| Formula | Space group | System | Functional | Remark | Mean electron mass [m_e] |
|---|---|---|---|---|---|
| BaSrY2F10 | C2/m | - | r²SCAN | - | 0.64 |
| Rh4As4Te3Se | R3 | - | PBEsol | - | 0.39 |
| Ba2CN2BrCl | P1 | - | HSE06 | - | 0.45 |
| B6Sb | R-3m | - | PBEsol | - | 0.22 |
| AgMnBr3 | C2/m | - | HISS | - | 0.30 |
| USOCl2 | R3m | - | MS2 | doubtful | 6.63 |
| MgCdZn4P4 | C2/m | - | r²SCAN | doubtful: the gap is so narrow that the bands may be inverted | 0.21 |
| In2Al2P3Sb | Cm | - | PBEsol | - | 0.13 |
| GaAlSTe2 | Cc | - | r²SCAN | - | 0.47 |
| CsRbPtBi2 | Cmcm | - | r²SCAN | - | 0.25 |
| NaMg2AlSe4 | I-42m | - | vdW-DF2 | - | 0.20 |
| AgNCO | P21/m | freestanding sheet, 3 ML | vdW-DF-C09 | - | 2.34 |
| NaAgAl2Se4 | I-4 | - | PBEsol | - | 0.17 |
| InAlTe3 | Cc | - | r²SCAN | - | 0.27 |
| CsNa2Li3Bi2 | P3m1 | - | TASK | - | 0.21 |
| SrSiAs2O8 | C2/m | - | r²SCAN | - | 0.47 |